Computed values

Compound, Symmetry, System, Theory, Result
TaW2, I4/mmm, -, GGA-PBEsol, D(E) averaged from about 0.2 eV below to about 0.2 eV above EF 0.388 states/eV per atom; average band velocity magnitude at EF 8.139 10⁵ m/s
Au2InGaO4, C2/m, -3% uniaxial strain along [001], rVV10+SOC, D(E) averaged from about 0.2 eV below to about 0.2 eV above EF 0.138 states/eV per atom